Q: What does one-shot HSE06 on r2SCAN+rVV10 orbitals and geometries give for a freestanding (110)-oriented rutile TiO2 (P42/mnm) film 4 cation layers thick ((2×1) surface cell of 38 Å², 1 NH3 adsorbed per side) (remark: not checked against measurements)?
A: The surface energy per unit area (mean of both faces, relative to the crystal and free NH3 at 0 K) is 0.1 J m⁻² and the [E(slab + n NH3) − E(bare slab) − n E(NH3)]/n is -0.885 eV.

Q: What does PBEsol on r2SCAN+rVV10 geometries give for a free-standing ZrO2 slab (parent phase: polar orthorhombic Pca21, orientation: (010), cation layers: 6) (c as the polar axis, uptake of 2 HCl per surface in a 27 Å² cell) (remark: not checked against measurements)?
A: The surface energy per unit area (mean of both faces, relative to the crystal and free HCl at 0 K) is -0.3 J m⁻², the excess energy over the bulk monoclinic (P21/c) polymorph and free HCl molecules at 0 K is -34.6 meV per cation, the bulk energy of the parent phase with respect to monoclinic P21/c bulk is 52.3 meV per cation and the [E(slab + n HCl) − E(bare slab) − n E(HCl)]/n is -1.691 eV.

Task: estimate the r2SCAN+rVV10 result for a free-standing (111) film of 8 cation layers cut from monoclinic (P21/c) HfO2 (bare) (remark: not checked against measurements).
Answer: surface energy per unit area (mean of both faces) 1.7 J m⁻², total energy relative to the bulk m-phase (P21/c) 328.0 meV per cation and absolute vacuum-level difference between the two surfaces 0.00 eV

Q: What does HSE06 on r2SCAN+rVV10 geometries give for a free-standing (001) film of 2 cation layers cut from monoclinic (P21/c) Hf0.5Zr0.5O2 (Hf and Zr in alternate planes, bare) (remark: not checked against measurements; it may have no barrier to the lower form; only metastable)?
A: The surface energy per unit area (mean of both faces) is 1.8 J m⁻², the total energy relative to the bulk m-phase (P21/c) is 1468.8 meV per cation and the absolute vacuum-level difference between the two surfaces is 0.09 eV.